Calculated properties

Formula; System; Functional; Remark; Result
a-HfO2 slab with 6.7 surface OH per nm²; "tetrakis(dimethylamido)hafnium adsorbed on a full inhibitor layer of imidazole (bound by imidazole + OH* → C3H3N2* + H2O; 3.3 per nm²), slab cell with a surface area of 1.19 nm²"; transition-state theory on r²SCAN+rVV10; "not checked against measurements; one patch of a glass that a learned potential made; with estimated vibrations"; "Arrhenius activation energy of molecular desorption (250 °C) 1.38 eV; log10 of the prefactor of molecular desorption in s⁻¹ (250 °C) 21.7; log10 of the rate constant of molecular desorption in s⁻¹ (150 °C) 5.2; log10 of the rate constant of molecular desorption in s⁻¹ (250 °C) 8.4; log10 of the rate constant of molecular desorption in s⁻¹ (350 °C) 10.5"
O-precovered W(110) (θ = 0.5 ML, threefold hollows, 2×1 structure); "MoCl5 adsorbed on a full inhibitor layer of butanethiol (bound by BuSH → C4H9S* + ½ H2; 5.3 per nm²), less one molecule per cell,, slab cell with a surface area of 1.70 nm²"; transition-state theory on r²SCAN+rVV10; "not checked against measurements; each molecule is taken to wait as the bound ion; the adsorbed precursor is ionized, so this holds only at about one per cell; the reference layer relaxed to a lower form; with estimated vibrations"; "Arrhenius activation energy of molecular desorption (400 °C) 1.73 eV; log10 of the prefactor of molecular desorption in s⁻¹ (400 °C) 16.8; log10 of the rate constant of molecular desorption in s⁻¹ (250 °C) 0.2; log10 of the rate constant of molecular desorption in s⁻¹ (400 °C) 3.9; log10 of the rate constant of molecular desorption in s⁻¹ (550 °C) 6.3"
clean Ru(0001) surface; "RuO4 adsorbed on a full inhibitor layer of (dimethylamino)dimethyl(octyl)silane (bound by SiMe2(nOct)(NMe2) → SiC12H28N* + ½ H2; 1.9 per nm²), slab cell with a surface area of 1.57 nm²"; transition-state theory on rev-vdW-DF2//r²SCAN+rVV10; "not checked against measurements; the adsorbed precursor is ionized, so this holds only at about one per cell; the inhibitors move aside, over an unknown barrier; with estimated vibrations"; "Arrhenius activation energy of molecular desorption (250 °C) 0.80 eV; log10 of the rate constant of molecular desorption in s⁻¹ (150 °C) 5.8; log10 of the rate constant of molecular desorption in s⁻¹ (250 °C) 7.7; log10 of the rate constant of molecular desorption in s⁻¹ (350 °C) 8.9"
methyl-terminated amorphous SiO2 with residual OH (2.8 Si-CH3 and 1.4 OH per nm²), a model of SiOCH; "Co(CO)3(NO) adsorbed on a full inhibitor layer of (dimethylamino)trimethylsilane (bound by SiMe3(NMe2) + H* → SiC3H9* + C2H7N; 0.7 per nm²), slab cell with a surface area of 1.45 nm²"; transition-state theory on r²SCAN+rVV10; "not checked against measurements; one patch of a glass that a learned potential made; the slab may have a lower form; with estimated vibrations"; "Arrhenius activation energy of molecular desorption (250 °C) 0.44 eV; log10 of the prefactor of molecular desorption in s⁻¹ (250 °C) 16.8; log10 of the rate constant of molecular desorption in s⁻¹ (150 °C) 11.5; log10 of the rate constant of molecular desorption in s⁻¹ (250 °C) 12.5"
a-Al2O3 slab with 7.2 surface OH per nm²; "WOCl4 adsorbed on a full inhibitor layer of (dimethylamino)trimethylsilane (bound by SiMe3(NMe2) + H* → SiC3H9* + C2H7N; 2.7 per nm²), less one molecule per cell,, slab cell with a surface area of 1.11 nm²"; transition-state theory on rev-vdW-DF2//r²SCAN+rVV10; "not checked against measurements; one patch of a glass that a learned potential made; the adsorbed precursor has a lower state, perhaps behind a barrier; the slab has a lower form; with estimated vibrations"; "Arrhenius activation energy of molecular desorption (400 °C) 1.11 eV; log10 of the rate constant of molecular desorption in s⁻¹ (250 °C) 7.0; log10 of the rate constant of molecular desorption in s⁻¹ (400 °C) 9.4; log10 of the rate constant of molecular desorption in s⁻¹ (550 °C) 10.9"
clean Cu(111) surface; bis(ethylbenzene)molybdenum adsorbed, slab cell with a surface area of 1.48 nm²; transition-state theory on r²SCAN+rVV10; "a structure isn't fully relaxed; crowded by its periodic images; the adsorbed molecule is an ion"; "Arrhenius activation energy of molecular desorption (250 °C) 1.53 eV; log10 of the prefactor of molecular desorption in s⁻¹ (250 °C) 17.6; log10 of the rate constant of molecular desorption in s⁻¹ (150 °C) -0.6; log10 of the rate constant of molecular desorption in s⁻¹ (250 °C) 2.9; log10 of the rate constant of molecular desorption in s⁻¹ (350 °C) 5.2; log10 of the rate constant of molecular desorption in s⁻¹ (450 °C) 6.9"
TiN (100), bare; "tricarbonyl(trimethylenemethane)ruthenium adsorbed on a full inhibitor layer of phenol (bound by phenol → C6H5O* + ½ H2; 5.6 per nm²), less one molecule per cell,, slab cell with a surface area of 1.78 nm²"; transition-state theory on rev-vdW-DF2//r²SCAN+rVV10; "not checked against measurements; with estimated vibrations"; "Arrhenius activation energy of molecular desorption (250 °C) 0.60 eV; log10 of the rate constant of molecular desorption in s⁻¹ (150 °C) 10.3; log10 of the rate constant of molecular desorption in s⁻¹ (250 °C) 11.7; log10 of the rate constant of molecular desorption in s⁻¹ (350 °C) 12.7"
β-Si3N4(0001) with 6.0 OH and 6.0 NH per nm², carrying the product of O-H* + Ru(acac)2(CO)2 → O-Ru(acac)(CO)2* + Hacac; H2 adsorbed, slab cell with a surface area of 1.50 nm²; transition-state theory on ωB97M-V//r²SCAN+rVV10; "not checked against measurements; the precursor's own reaction is doubtful; the slab has a lower form"; "Arrhenius activation energy of molecular desorption (250 °C) 0.28 eV; log10 of the rate constant of molecular desorption in s⁻¹ (150 °C) 12.1; log10 of the rate constant of molecular desorption in s⁻¹ (250 °C) 12.8"
O-precovered Mo(110) (θ = 0.5 ML, threefold hollows, 2×1 structure); "bis(ethylcyclopentadienyl)ruthenium adsorbed on a full inhibitor layer of (dimethylamino)trimethylsilane (bound by SiMe3(NMe2) → SiC3H9* + C2H6N*; 1.1 per nm²), slab cell with a surface area of 1.82 nm²"; transition-state theory on r²SCAN+rVV10; "not checked against measurements; with estimated vibrations"; "Arrhenius activation energy of molecular desorption (250 °C) 0.81 eV; log10 of the prefactor of molecular desorption in s⁻¹ (250 °C) 18.2; log10 of the rate constant of molecular desorption in s⁻¹ (150 °C) 8.6; log10 of the rate constant of molecular desorption in s⁻¹ (250 °C) 10.4; log10 of the rate constant of molecular desorption in s⁻¹ (350 °C) 11.7"
amorphous MoO3 with 4.1 OH per nm² (a model of molybdenum's native oxide); "MoO2Cl2 adsorbed on a full inhibitor layer of ethanol (bound by EtOH + OH* → C2H5O* + H2O; 3.4 per nm²), less one molecule per cell,, 1.46 nm² cell"; transition-state theory on rev-vdW-DF2//r²SCAN+rVV10; "not checked against measurements; one patch of a glass that a learned potential made; with estimated vibrations"; "Arrhenius activation energy of molecular desorption (400 °C) 0.67 eV; log10 of the rate constant of molecular desorption in s⁻¹ (250 °C) 11.7; log10 of the rate constant of molecular desorption in s⁻¹ (400 °C) 13.1"
uncovered cubic TaN(100) in a distorted form; "HfCl4 adsorbed on a full inhibitor layer of (dimethylamino)trimethylsilane (bound by SiMe3(NMe2) → SiC5H14N* + ½ H2; 1.9 per nm²), less one molecule per cell,, slab cell with a surface area of 1.54 nm²"; transition-state theory on optB88-vdW//r²SCAN+rVV10; "not checked against measurements; its electronic state is in doubt; the ideal slab's distortion is peculiar to this cell; with estimated vibrations"; "Arrhenius activation energy of molecular desorption (250 °C) 2.84 eV; log10 of the rate constant of molecular desorption in s⁻¹ (150 °C) -15.8; log10 of the rate constant of molecular desorption in s⁻¹ (250 °C) -9.4; log10 of the rate constant of molecular desorption in s⁻¹ (350 °C) -5.0"
hydrogen-terminated 4H-SiC(0001) surface with one H bonded to each topmost Si; bis(ethylbenzene)molybdenum adsorbed, slab cell with a surface area of 0.98 nm²; transition-state theory on rev-vdW-DF2//r²SCAN+rVV10; "not checked against measurements; a structure isn't fully relaxed; crowded by its periodic images; on the hexagonally stacked one of this polytype's two terraces"; "Arrhenius activation energy of molecular desorption (250 °C) 0.63 eV; log10 of the rate constant of molecular desorption in s⁻¹ (150 °C) 10.1; log10 of the rate constant of molecular desorption in s⁻¹ (250 °C) 11.6; log10 of the rate constant of molecular desorption in s⁻¹ (350 °C) 12.5"